r2SCAN+D3(BJ) run on triclinic Hf5N4Ti2Zr (space group P1), boron incorporated on the nitrogen sublattice (next to 3 Hf, 2 Ti and 1 Zr), 1 in 12 finished: substitution energy = 2.73 eV
MS1 run on orthorhombic ordered ZrBr0.5Cl2.5 (space group Amm2), tellurium incorporated on the bromine sublattice, 1 in 4 (remark: doubtful: it includes the strain energy of another functional's geometry) finished: substitution energy = 0.98 eV
N12 run on MgCd2Hg2S5 (space group I-4m2), Sb substituting for Mg, 1 in 5 (remark: doubtful: it includes the strain energy of another functional's geometry) finished: substitution energy = 3.66 eV
PET-OMat-S (machine-learned potential) run on orthorhombic Ca2Ge3Pd4Si (space group C222), zirconium incorporated on the calcium sublattice, 1 in 6 finished: substitution energy = 0.68 eV
r2SCAN run on orthorhombic Ba3O7Sr4 (space group Immm), sulfur incorporated on the oxygen sublattice (site 4 of 4), 1 in 14 finished: substitution energy = 1.72 eV
r2SCAN run on NbW3Si8 (space group P4/mmm), Sb substituting for Si (site 4 of 4), 1 in 32 finished: substitution energy = 1.66 eV
r2SCAN run on rhombohedral CrNaSe2 (space group R3m), arsenic incorporated on the selenium sublattice (site 2 of 2), 1 in 14 finished: substitution energy = 2.07 eV
MS0 run on orthorhombic As4Y3Zr (space group Cmmm), antimony incorporated on the arsenic sublattice (next to 4 Y and 2 Zr), 1 in 16 (remark: doubtful: it includes the strain energy of another functional's geometry) finished: substitution energy = 1.11 eV
r2SCAN+D4 run on CaZnO2 (space group P3121), Ga substituting for Zn, 1 in 9 finished: substitution energy = 0.43 eV
PET-OMat-S (machine-learned potential) run on monoclinic Al3GaIn2Sb6 (space group Pm), germanium incorporated on the antimony sublattice (site 4 of 6), 1 in 24 finished: substitution energy = 0.42 eV
HSE06 run on InBi (space group P4/nmm), Sn substituting for Bi, 1 in 16 finished: substitution energy = 0.39 eV
PBEsol run on pyrite-type MgO2, antimony incorporated on the magnesium sublattice, 1 in 16 finished: substitution energy = 6.48 eV
PBEsol run on trigonal Si2Ta (space group P3_212), beryllium incorporated on the silicon sublattice, 1 in 18 finished: substitution energy = 0.67 eV
SevenNet-0 (machine-learned potential) run on trigonal CdGeO6Te (space group P312), nitrogen incorporated on the oxygen sublattice, 1 in 18 finished: substitution energy = 4.56 eV
LDA run on tetragonal AuInNi2 (space group P4/mmm), copper incorporated on the gold sublattice, 1 in 8 (remark: doubtful: it includes the strain energy of another functional's geometry) finished: substitution energy = 0.34 eV
optPBE-vdW run on orthorhombic Cu3Nb4 (space group Cmmm), molybdenum incorporated on the niobium sublattice (15-fold site), 1 in 16 (remark: doubtful: it includes the strain energy of another functional's geometry) finished: substitution energy = 0.42 eV